Calculated properties

interstitial In in amorphous BN with sp²-hybridized bonding, charge +1, mean over cells; r2SCAN+rVV10 on r2SCAN geometries (remark: not checked against measurements; the glass is a bond-switching model); barrier to migrate 10 Å from its lowest site: 3.83 eV
an extra Li atom in amorphous Si4O5N2, charge +1, mean over cells; r2SCAN+rVV10 on r2SCAN geometries (remark: not checked against measurements; a learned potential made the glass); barrier to migrate 10 Å from its lowest site: 0.70 eV
one Sr interstitial in organosilicate glass (SiCOH) with one CH3 per Si, charge +2, mean over cells; PBEsol on r2SCAN geometries (remark: not checked against measurements; the glass is a bond-switching model; a saddle is unconfirmed); barrier to migrate 10 Å from its lowest site: 1.62 eV
Cu interstitial in a-In2O3, charge +2, mean over cells; HSE06 on r2SCAN geometries (remark: not checked against measurements; a learned potential made the glass); barrier to migrate 10 Å from its lowest site: 2.04 eV
La interstitial in a-Al2O3, charge +3, mean over cells; r2SCAN (remark: not checked against measurements; a learned potential made the glass; a lower path may be missing); barrier to migrate 10 Å from its lowest site: 5.26 eV
an extra Zn atom in amorphous CaMgSi2O6, charge +2, mean over cells; DD-PBE0 on r2SCAN geometries (remark: not checked against measurements; a learned potential made the glass); barrier to migrate 10 Å from its lowest site: 1.97 eV
an extra Li atom in amorphous LaAlO3, charge +1, mean over cells; r2SCAN (remark: not checked against measurements; a learned potential made the glass); barrier to migrate 10 Å from its lowest site: 1.65 eV
Sr interstitial in hydrogenated amorphous silicon nitride (a-SiN:H, 20 at.% H), charge 0, mean over cells; DD-PBE0 on r2SCAN geometries (remark: not checked against measurements; the glass is a bond-switching model; a lower path may be missing; the guest binds to a flaw of the glass in some cells); barrier to migrate 10 Å from its lowest site: 3.59 eV
Y interstitial in hydrogenated amorphous silicon nitride (a-SiN:H, 20 at.% H), charge +1, mean over cells; r2SCAN (remark: not checked against measurements; the glass is a bond-switching model; a lower path may be missing); barrier to migrate 10 Å from its lowest site: 4.00 eV
one excess Ga atom in organosilicate low-k dielectric (SiCOH) with 1/4 of bridges as CH2, charge +1, mean over cells; DD-PBE0 on r2SCAN geometries (remark: not checked against measurements; the glass is a bond-switching model); barrier to migrate 10 Å from its lowest site: 0.75 eV
Zn interstitial in a-AlN, charge 0, mean over cells; PBEsol on r2SCAN geometries (remark: not checked against measurements; a learned potential made the glass; a lower path may be missing; charge or spin leaves the guest in some cells); barrier to migrate 10 Å from its lowest site: 2.88 eV
Ru interstitial in a-HfAl2O5, charge 0, mean over cells; r2SCAN+rVV10 on r2SCAN geometries (remark: not checked against measurements; a learned potential made the glass; an electronic state is unsure; a lower path may be missing; a saddle is unconfirmed); barrier to migrate 10 Å from its lowest site: 3.21 eV
one excess Mo atom in organosilicate low-k dielectric (SiCOH) with 1/4 of bridges as CH2, charge 0, mean over cells; r2SCAN+rVV10 on r2SCAN geometries (remark: not checked against measurements; the glass is a bond-switching model; an electronic state is unsure; a lower path may be missing); barrier to migrate 10 Å from its lowest site: 3.07 eV
Mg interstitial in a-MgSiO3, charge +2, mean over cells; r2SCAN+rVV10 on r2SCAN geometries (remark: not checked against measurements; a learned potential made the glass); barrier to migrate 10 Å from its lowest site: 2.31 eV
extra Sn atom in fluorosilicate glass (SiOF) with 7% F, charge +1, mean over cells; HSE06 on r2SCAN geometries (remark: not checked against measurements; the glass is a bond-switching model; a lower path may be missing); barrier to migrate 10 Å from its lowest site: 1.11 eV
Cu interstitial in a-La2Si2O7, charge +1, mean over cells; r2SCAN (remark: not checked against measurements; a learned potential made the glass; a lower path may be missing); barrier to migrate 10 Å from its lowest site: 1.63 eV